First-principles data

| Crystal | Space group | Case | measured | Functional | Remark | Result |
|---|---|---|---|---|---|---|
| BeMoO4 | I-4 | - | - | DFT (PBE) | doubtful | orientationally averaged effective hole mass (harmonic average) 2.016 mₑ |
| MgHgS2 | P-4m2 | - | - | revPBE | - | orientationally averaged effective hole mass (harmonic average) 0.393 mₑ |
| Mg2ZnO3 | I4/mmm | - | - | PBE+D3(BJ) | - | orientationally averaged effective hole mass (harmonic average) 0.848 mₑ |
| 3C-SiC | F-43m | +2.4% strain along [110], no Poisson relaxation | unstrained SiC (3C, F-43m): hole mass = 0.45 m_e | DFT (PBE) | - | orientationally averaged effective hole mass (harmonic average) 0.491 mₑ; strain energy 9.029 meV/atom; uniaxial stress σ (positive in tension) 11.26 GPa |
| AlB2N2P | I-4m2 | - | - | DFT-LDA | - | orientationally averaged effective hole mass (harmonic average) 0.375 mₑ |
| GaBP2 | P3m1 | - | - | DFT (PBEsol) | doubtful: the gap is so narrow that the bands may be inverted | orientationally averaged effective hole mass (harmonic average) 0.320 mₑ |
| zinc-blende BN | - | (110) plane strained biaxially by +3%, remaining dimensions unchanged | - | GFN1-xTB (tight binding) | - | orientationally averaged effective hole mass (harmonic average) 0.789 mₑ; strain energy 32.15 meV/atom; avg. in-plane stress (+ = tension) 27.31 GPa |
| w-AlN | - | - | - | DFT (PBEsol) | - | orientationally averaged effective hole mass (harmonic average) 0.656 mₑ |
| T2-MgAl2C2 | - | -1% strain applied along the [11-20] axis | - | mBJ | doubtful | orientationally averaged effective hole mass (harmonic average) 0.658 mₑ |
| InAlN2 | R3m | - | - | DFT-LDA | - | orientationally averaged effective hole mass (harmonic average) 0.358 mₑ |
| famatinite-type InGa3P4 | - | - | - | DFT-LDA | - | orientationally averaged effective hole mass (harmonic average) 0.198 mₑ |
| GaAl2P2As | P3m1 | - | - | GLLB-SC | - | orientationally averaged effective hole mass (harmonic average) 0.320 mₑ |
| GaAlP2 | P-4m2 | (110) plane strained biaxially by +1.2% | - | optB88-vdW | - | orientationally averaged effective hole mass (harmonic average) 0.254 mₑ; strain energy 2.436 meV/atom; avg. in-plane stress (+ = tension) 1.489 GPa |
| BaMg2Sb2 | P-3m1 | at the lattice parameters of BaMg2Bi2 | - | GLLB-SC | - | orientationally averaged effective hole mass (harmonic average) 0.277 mₑ |
| calcite CaCO3 | R-3c | at 20 GPa | - | DFT (r2SCAN) | - | orientationally averaged effective hole mass (harmonic average) 2.346 mₑ |
| zinc-blende BeS | F-43m | +2.4% uniaxial strain along [111] | - | DFT (PBEsol) | - | orientationally averaged effective hole mass (harmonic average) 0.459 mₑ; strain energy 4.491 meV/atom; uniaxial stress σ (positive in tension) 4.436 GPa |
| beta-cristobalite-type GeO2 | I-42d | - | - | mBJ | doubtful | orientationally averaged effective hole mass (harmonic average) 3.810 mₑ |
| zinc-blende CdTe | F-43m | +1.5% biaxial strain in the (001) plane | unstrained CdTe (zincblende, F-43m): hole mass = 0.66 m_e | WC | - | orientationally averaged effective hole mass (harmonic average) 0.121 mₑ |
| chalcopyrite LiGaSe2 | - | - | - | DFT (r2SCAN) | - | orientationally averaged effective hole mass (harmonic average) 0.484 mₑ |
| rock-salt CaS | - | 3 GPa | - | DFT-LDA | - | orientationally averaged effective hole mass (harmonic average) 0.433 mₑ |
| CaC2 | I4/mmm | 15 GPa | - | DFT (PBEsol) | doubtful: the gap is so narrow that the bands may be inverted | orientationally averaged effective hole mass (harmonic average) 2.037 mₑ |
| zinc-blende BP | F-43m | -2.4% biaxial strain in the (001) plane | - | WC | - | orientationally averaged effective hole mass (harmonic average) 0.275 mₑ |
| Cd2SSe | P-4m2 | - | - | DFT (PBE) | - | orientationally averaged effective hole mass (harmonic average) 0.209 mₑ |
| Si2N2O | Cmc21 | - | - | mBJ | - | orientationally averaged effective hole mass (harmonic average) 2.801 mₑ |